First-principles data

| Compound | Symmetry | Case | observed | Functional | Computed E_gap [eV] |
|---|---|---|---|---|---|
| Ru3Ni | Pmmm | at 2.5 GPa | - | GGA-PBEsol | 0.00 |
| cubic cesium antimonide | - | ε_biax = +2.4% in the (110) plane | unstrained Cs3Sb (DO3, Fm-3m): band gap = 1.6 eV | PBE+D3(BJ) | 0.63 |
| Ge2 Lu2 O5 | P-3m1 | - | - | HSE06@PBE | 1.63 |
| Cu2BiSb | P-6m2 | -3% biaxial strain in the (0001) plane, other dimensions held | - | BLYP | 0.00 |
| SnSi7C8 | R3m | +6.75% shear strain between [11-20] and [1-100] | - | GGA-PBEsol | 0.00 |
| WMoS3Se | P3m1 | - | - | rSCAN | 0.73 |
| Co1 Ni1 Ru1 | P3m1 | - | - | GGA-PBE | 0.00 |
| Ag3 Au3 Sn2 | Pm | [001]–[010] shear strain: +1.5% | - | GGA-PBEsol | 0.00 |
| Ge1 Si3 | P3m1 | ε_biax = +1.5% in the (0001) plane | - | HSE06@PBE | 0.94 |
| Pt2Pd3Ge2Sn3 | P3m1 | - | - | optB88-vdW | 0.00 |
| thallium iodide (TlI) | Fm-3m | ε_biax = +1% in the (001) plane | unstrained TlI (Cmcm): band gap = 2.79 eV | GW (G₀W₀@PBE) | 3.39 |
| Cl8 Hf1 Zr1 | P2 | - | - | GLLB-SC | 6.03 |